Calculated properties

We ran r2SCAN+rVV10 on PbSi₂CGe₂ (space group #156) and found that its formation enthalpy is 0.37 eV/atom.
We ran HSE06 on La₃RuZn₂ (space group #123) (biaxially strained by -1.6% in the (001) plane) (remark: without LO-TO splitting) and found that its highest-frequency Γ mode without LO–TO splitting is 139 cm^-1.
When HgBiOTe (space group #67) (at a pressure of 1.5 GPa) is calculated with r2SCAN, the mean atomic volume is 23.3 Å3/atom.
When Ge₄Si₃C (space group #156) is calculated with PET-OMAD-S (machine-learned potential), the mean atomic volume is 18.8 Å3/atom.